MACE-MPA-0 (machine-learned potential) run on trigonal In3Ir2 (P-3m1, #164) finished: bulk elastic modulus = 119 GPa